Calculated properties

G0W0@r²SCAN (with r²SCAN's spin-orbit coupling added) predicts that CsCl-type TlI (Pm-3m) has a calculated spin-orbit-corrected G0W0 minimum direct gap of 2.82 eV and a calculated ΔE_g (direct minus fundamental, SOC-corrected G0W0) of 0.84 eV.
hybrid DFT (HSE06) gives Ga3AlO6 (R3) a formation enthalpy of -2.2 eV atom⁻¹.